DFT results

Compound & Symmetry & Case & Functional & Result \\
\hline
monoclinic BaW2O6(1 1 -1) surface & C2/m, monoclinic & terminated by 2 O over W, from the bulk band edges & DFT-HSE06 & electron affinity χ 3.22 eV \\
orthorhombic Na3AlP2(1 2 1) surface & Ibam, orthorhombic & terminated by Na over Na and NaAl, from the bulk band edges & DFT-HSE06 & ionization potential 3.59 eV \\